| formula | symmetry | system | theory | remark | result |
|---|---|---|---|---|---|
| clean ruthenium (0001) surface | - | reaction RuO4 → RuO4* (between the inhibitors) at a full inhibitor layer of butylphosphonic acid (bound by BuPO3H2 → PC4H10O3* + ½ H2; 5.7 per nm²), less one molecule per cell,, 1.57 nm² surface unit cell | optB88-vdW//r2SCAN+rVV10 | not checked against measurements; other bonds change too; the adsorbed precursor is ionized, so this holds only at about one per cell; the reference layer relaxed to a lower form; the top may be a constrained point on the way into the layer | E_TS − E_IS, with the adsorbed state as initial state (IS) 0.17 eV |
| non-crystalline InGaZnO4 formed by cooling at 270 kelvin per picosecond | - | O atom (neighbours Ga at 1.85 Å (which has 4 O), In at 2.06 Å (5 O), In at 2.14 Å (6 O)), quenched sample no. 5, free of defects | r2SCAN ΔSCF | not checked against measurements; a learned potential made the glass | O 1s core-level binding energy shift relative to the O average in the defect-free film -0.01 eV |
| p(2×1)-O/Mo(110) (0.5 ML, threefold hollow) | - | C atom (in C5HF6O2; bonded to O and 2 C; one of 2 alike) of reacted hexafluoroacetylacetone (enol) (split into C5HF6O2 (on Mo) and H (on O)), θ = 0.89 nm⁻² | PBEsol ΔSCF on r2SCAN+rVV10 geometries | not checked against measurements; other products may be lower | core-level C 1s binding-energy shift (relative to C bonded to O and 2 C in gaseous Hhfac, 1.31, 1.36 and 1.52 Å from its heavy neighbours, after adding the adsorbate-free surface's work function) -4.22 eV |
| Au cluster of 6 atoms on the hydroxylated α-Al2O3(0001) surface, with 15.3 bridging OH per nm² | - | best structure from the search, no reaction with the substrate | rev-vdW-DF2 | the same calculation in r2SCAN+rVV10 missed its lab check; a larger cell may hold a lower, longer shape; the flat form isn't level | binding energy per atom relative to isolated adatoms (positive = bound) 1.39 eV; E_detach (one atom to an isolated adatom) 2.13 eV; E_f/atom, referenced to the bulk metal 1.17 eV; E_b = (E_slab + n E_atom − E_cluster/slab)/n 2.20 eV; fragmentation energy into adsorbed clusters of 4 and 2 atoms 0.93 eV; fragmentation energy into adsorbed clusters of 3 and 3 atoms 2.46 eV |
| α-quartz silicon dioxide | P3_221 | oxygen-site nitrogen, charge 0, spin 1/2, about C1 symmetry, nucleus: O with 2 Si at 1.61 to 1.62 Å, 2.67 Å from the atom with the most spin | PBEsol on HSE06 geometries | - | a_iso(¹⁷O) -0.82 MHz; ¹⁷O dipolar hyperfine coupling T (A∥ = a_iso + 2T) -5.37 MHz; eQV_zz/h at the ¹⁷O nucleus -4.82 MHz; integrated spin magnetization in the atom's Voronoi volume 0.030 electrons |
| bare monoclinic HfO2(-111) | - | etch step PF3(g) → F (on 1 Hf) + PF2 (on 2 Hf and 1 O) (PF3 breaking its P-F bond), 1.31 nm² cell | r2SCAN+rVV10 | the path starts from an adduct; the saddle covers only a later part of the step | ΔZPE of activation from the adsorbed state -0.01 eV |
| amorphous phase of In-Ga-Zn-O with 4:2:3 cation stoichiometry | - | O atom (bonded to 1 In, 2 Ga and 1 Zn; 2.89 Å from the defect) at an O vacancy (charge 0; the missing O was bonded to 1 In, 1 Ga and 1 Zn; nearest metals Ga at 1.5 Å, Zn at 1.6 Å, In at 2.1 Å, In at 3.2 Å and In at 3.4 Å) | LAK on r2SCAN geometries | such values missed their lab check; a learned potential made the glass | nuclear quadrupole coupling constant C_Q of ¹⁷O -2.01 MHz |
| gaseous MnO3 | - | name: manganese trioxide | ωB97M-V//ωB97X-D3(BJ) | not checked against measurements | vertical first electron affinity 3.76 eV; adiabatic electron affinity 3.81 eV |